DFT results

Within DFT-HSE06, a (110) slab of Ca2SrPBi (about 9 Å thick (on the ordered crystal's own axes), with Sb for the outermost Bi) is found to have an EA of 2.99 eV.